Sn2SiGeO8 (I-4m2) by HSE06 hybrid DFT -> formation energy -1.88 eV/atom
BaMgAsF (P4/nmm), (100) surface, 13.1 Å film by N12-SX -> calculated band gap 2.04 eV
SrRuP (P4/nmm), (100) surface, 10.0 Å film by HSE06 hybrid DFT -> calculated band gap 0.00 eV
Ni2SnSb (11-20) (P-6m2), 9.8 Å film by vdW-DF -> workfunction 4.43 eV
Ni3Sn2Bi (Cmcm) by r2SCAN meta-GGA -> average DOS within approximately ±0.4 eV of the Fermi level 0.487 states/eV per atom
Ge5S2SeTe2 (Cm) by r2SCAN meta-GGA -> calculated band gap 0.00 eV
Ta4NbMo2C7 (Cm), Cr substituting for Mo (site 1 of 2), 1 in 6 by DFT (PBEsol) -> substitution energy E_sub 0.36 eV
Sb4Te3 (C2/m), molybdenum dopant on an antimony site (Mo_Sb) (site 4 of 4), 1 in 24 by rVV10 -> length of lattice vector a 7.605 Å, b lattice parameter 4.386 Å, c lattice constant 28.21 Å, mean dopant-site bond length (CN = 6) 2.879 Å, ΔV/V (per-atom volumes) -1.141 %